Within RPBE, a periodically ordered alloy containing 1 Be_W per 16 W lattice sites in W in Im-3m (uncharged W15Be ordered cell, symmetry Pm-3m) is found to have an average lattice parameter a referred to the host unit cell of 3.175 Å.